InAgCs2BrCl5 (I4mm) was studied in WC (remark: doubtful: it includes the strain energy of another functional's geometry), where its energy of mixing from Cs2AgInCl6 and Cs2AgInBr6 in the Fm-3m structure equals 4.070 meV/atom.